Formula	Space group	System	Method	Workfunction [eV]
hexagonal NiZn2Al6(10-10) surface	P-62m, no. 189	slab thickness = 11.9 Å	LDA	4.34
monoclinic Sb3Te2Se2(1 1 0) surface	C2/m, no. 12	slab thickness = 12.2 Å	r2SCAN	4.23